Simulation summary

Compound; Functional; Remark; ω_max(Γ) [1/cm]
L12 Ir3Zr; GGA-PBEsol; without LO-TO splitting; 213